Computed values

the Mo-Ni-Pd compound MoNi$_4$Pd (space group F$\bar{4}$3m, No. 216) was studied in r2SCAN meta-GGA, where its cell volume per atom equals 11.8 Å³/atom.